Simulation summary

Within r2SCAN with HSE06 band edges, a substitutional N impurity at the O site in Rb₄ThMo₄O₁₆ (C2/c, monoclinic) (frac. coords [0.06, 0.44, 0.37], Wyckoff symbol 8f) (remark: further charges may be stable) is found to have a transition level above valence band (+3/+2) of 0.24 eV, a transition level below conduction band (+3/+2) of 4.91 eV, a transition level above valence band (+2/+1) of 1.25 eV, a transition level below conduction band (+2/+1) of 3.89 eV, a transition level above valence band (+1/-1) of 2.11 eV and a transition level below conduction band (+1/-1) of 3.04 eV.
Within DFT (r2SCAN), TaNb₁₁ (Immm, orthorhombic) is found to have a nearest neighbours (Nb–Nb) of 2.84 Å and a nearest neighbours (Ta–Nb) of 2.85 Å.
Within DFT (r2SCAN), a (100)-oriented surface of rock salt hafnium monocarbide (HfC termination above HfC) is found to have an outer atoms move out from slab middle (Hf) of -0.08 Å and an outer atoms move out from slab middle (C) of -0.01 Å.
Within DFT (r2SCAN), a (210)-oriented surface of Zr₄CN₃ (Pm-3m, cubic) (Zr₂CN termination above Zr₂N₂) is found to have a work function of 2.6 eV.